DFT results

crystal & symmetry & system & functional & remark & result \\
\hline
luzonite Ga0.75Al0.25As & P-43m, cubic & substitutional Bi impurity at the As site, alloy with an ordered atomic arrangement & DFT-r2SCAN & - & net atomic charge of Bi from Bader analysis, defect charge state 0 -0.72 e \\
a-InGaZnO4 at a low density of 4.75 g/cm³ & - & Ga atom (with a share of the trapped electrons; neighbours O at 1.85, 1.97, 2.06 and 2.27 Å; nearest metal Zn at 2.74 Å; 1.43 Å from the defect) at an O vacancy (charge 0; the missing O was bonded to 2 In and 1 Ga; nearest metals Ga at 1.4 Å, In at 2.0 Å, In at 2.0 Å, Ga at 3.1 Å and Zn at 3.1 Å) & HSE06 on r²SCAN geometries & such values missed their lab check; a learned potential made the glass & nuclear quadrupole coupling constant C_Q of ⁷¹Ga -20.4 MHz; quadrupole asymmetry parameter η 0.63 \\
Si dangling bond backed by three C near the nitrided SiO2/4H-SiC interface on the polar faces & - & 0.7 Å into the 4H-SiC from interface 1, the Si face, (0001), of 4H-SiC against nitrided SiO2, total charge 0, reaction: Si• + NH3 → Si-NH2 + H & RPBE & one path at one site in one model; the bonds that change differ from those named; not checked against measurements & reverse barrier 0.03 eV \\
CF2C(OH)CHC(CF3)OH on the Al/Cu-terminated η2-CuAl(001) surface, with a the longest and b the shortest cell axis & - & - & rev-vdW-DF2 & this method missed its lab check on binding energies & harmonic free energy of adsorption at 10 Pa and 200 °C -0.84 eV; harmonic free energy of adsorption at 10 Pa and 300 °C -0.51 eV; harmonic free energy of adsorption at 10 Pa and 400 °C -0.19 eV \\
Cl-terminated m-HfO2(-111) (9.2 Cl nm⁻²) & - & ligand transfer Cl* + HBr → Br* + HCl, which hands Br to a top Hf atom (originally bonded to 4 O and 3 Cl), 1.31 nm² surface cell & r²SCAN+rVV10 & not checked against measurements; a far lower form of the product probably exists; includes the strain of a crowded layer & E_rxn, isolated reactants to isolated products 0.05 eV; energy of the adsorbed products relative to the separated reactants, before desorption -0.19 eV; desorption energy (E_des) of the gas-phase product 0.24 eV \\
Na adatom on Cu(111) & - & - & RPBE & the same calculation in r2SCAN+rVV10 missed its lab check on barriers; a barrier under about 0.01 eV isn't resolved & lowest-barrier direction's hop activation energy 0.006 eV \\
Si-O bond breaking by H3PO4(aq) plus H3O⁺(aq) in SiO2 modeled as a Si(OH)3-OSi(OH)3 cluster & - & 3 more waters included explicitly, 1 mol dm⁻³ etchant with its components already associated, proceeds associatively & LC-ωPBE-D3(BJ)/SMD//B3LYP-D4 & this method missed its lab check & free energy of TS1 (Si–O formation with H transfer) relative to the isolated reactants at 25 °C 68.6 kJ mol⁻¹; ΔG(separated reactants → intermediate adduct) at 25 °C 36.8 kJ mol⁻¹; free energy of the second transition state (Si–O bond breaking and 2 hydrogen transfers) with respect to the isolated reactants at 25 °C 66.9 kJ mol⁻¹; relative free energy of the product complex (PC) at 25 °C, with the sum of the isolated reactants set to zero 36.0 kJ mol⁻¹ \\
Ge adatom on bare GaAs(110) & - & - & DFT-PBEsol & not checked against measurements & ΔE_ads from the free atom (negative = exothermic) -3.000 eV \\